gas-phase electron-impact dissociative ionization e + Si2H3 → SiH2Si⁺ + H + 2e, parent molecule: disilenyl radical; CCSD(T)//ωB97X-D3(BJ) (remark: not checked against measurements); 0 K thermochemical threshold energy: 10.58 eV
the gas-phase dissociative ionization e⁻ + Si(CH2tBu)Cl3 → SiCl3⁺ + CH2tBu + 2 e⁻; r²SCAN-D4//ωB97X-D3(BJ) (remark: not checked against measurements); 0 K thermochemical threshold energy: 11.46 eV
gas-phase ion-pair formation e⁻ + TiMe2 → TiMe⁺ + CH3⁻ + e⁻; PBE0-D3(BJ)//ωB97X-D3(BJ) (remark: not checked against measurements); 0 K thermochemical threshold energy: 9.12 eV
the gas-phase dissociative electron attachment e⁻ + SiMe3(NC4H8) → SiMe3 + NC4H8⁻, ligand: pyrrolidino; ωB97M-V//ωB97X-D3(BJ) (remark: not checked against measurements); 0 K thermochemical threshold energy: 3.62 eV